First-principles data

non-crystalline Ga-Zn oxide of metal composition Ga:Zn = 1:1, O atom (bonded to 3 Ga at 1.85 to 2.04 Å), no defects, quench #7; LAK on r2SCAN geometries (remark: such values missed their lab check; a learned potential made the glass); ¹⁷O quadrupole coupling C_Q (eQV_zz/h) 3.12 MHz
amorphous phase of In-Ga-Zn-O with 3:2:1 cation stoichiometry, O atom (bonded to 1 In and 2 Ga; 2.81 Å from the defect) at an O vacancy with one H 2.8 Å away (charge -1; as H on metal; the missing O was bonded to 4 In; the metals nearest to the vacant site are In at 1.7 Å, In at 2.0 Å, In at 2.2 Å, In at 2.4 Å and Ga at 3.4 Å); HSE06 on r2SCAN geometries (remark: such values missed their lab check; a learned potential made the glass; it may ionize in a larger cell; metals trap two of the electrons, and in HSE06 such forms are almost never as stable as charge +1); ¹⁷O quadrupole coupling C_Q (eQV_zz/h) 5.13 MHz
non-crystalline In-Zn oxide of metal composition In:Zn = 5:1, O atom (bonded to 3 In at 2.03 to 2.15 Å), no defects, quench #3; r2SCAN with semicore states (remark: such values missed their lab check; a learned potential made the glass); ¹⁷O quadrupole coupling C_Q (eQV_zz/h) 5.23 MHz
non-crystalline Ga-Zn oxide of metal composition Ga:Zn = 5:1, O atom (bonded to 2 Ga and 1 Zn; 3.21 Å from the defect) (the lower in coupling of 2 such) at an O vacancy holding one H (charge -1; as H on metal; the missing O was bonded to 3 Ga; nearest metals Ga at 1.6 Å, Ga at 1.7 Å, Ga at 2.1 Å, Ga at 3.2 Å and Ga at 3.6 Å); LAK on r2SCAN geometries (remark: such values missed their lab check; a learned potential made the glass; metals trap two of the electrons); ¹⁷O quadrupole coupling C_Q (eQV_zz/h) 4.88 MHz
non-crystalline In-Zn oxide of metal composition In:Zn = 1:3, O atom (bonded to 2 In and 2 Zn; 2.65 Å from the defect) at an O vacancy (charge 0; the missing O was bonded to 2 In and 2 Zn; nearest metals In at 1.5 Å, In at 2.0 Å, Zn at 2.5 Å, Zn at 2.9 Å and Zn at 3.0 Å); LAK on r2SCAN geometries (remark: such values missed their lab check; a learned potential made the glass; includes a lasting rearrangement of the glass); ¹⁷O quadrupole coupling C_Q (eQV_zz/h) 2.11 MHz
amorphous In-Ga oxide (In:Ga = 2:1), O atom (bonded to 4 In; 3.97 Å from the defect) at an O vacancy holding one H (charge +1; as H on metal; the missing O was bonded to 2 In and 1 Ga; nearest metals Ga at 1.9 Å, In at 2.1 Å, In at 2.7 Å, In at 3.3 Å and In at 3.5 Å); r²SCAN (remark: such values missed their lab check; a learned potential made the glass); ¹⁷O quadrupole coupling C_Q (eQV_zz/h) 3.20 MHz; electric-field-gradient (EFG) asymmetry η 0.65
amorphous In-Zn oxide (In:Zn = 1:2), O atom (bonded to 3 In and 1 Zn; to 3 In and 2 Zn without the defect; 2.86 Å from the defect) at an O vacancy holding one H (charge -1; as H on metal; the missing O was bonded to 3 In and 2 Zn; nearest metals In at 1.8 Å, Zn at 2.1 Å, In at 2.3 Å, In at 2.8 Å and Zn at 2.9 Å); HSE06 on r2SCAN geometries (remark: such values missed their lab check; a learned potential made the glass; it may ionize in a larger cell; metals trap two of the electrons, and in HSE06 such forms are almost never as stable as charge +1); ¹⁷O quadrupole coupling C_Q (eQV_zz/h) 1.87 MHz
amorphous Ga-Zn oxide (Ga:Zn = 1:5), O atom (bonded to 1 Ga and 2 Zn; 2.93 Å from the defect) at an O vacancy (charge 0; the missing O was bonded to 1 Ga and 3 Zn; nearest metals Ga at 1.4 Å, Zn at 1.7 Å, Zn at 2.0 Å, Zn at 2.3 Å and Zn at 3.4 Å); r²SCAN (remark: such values missed their lab check; a learned potential made the glass); ¹⁷O quadrupole coupling C_Q (eQV_zz/h) 3.64 MHz; electric-field-gradient (EFG) asymmetry η 0.02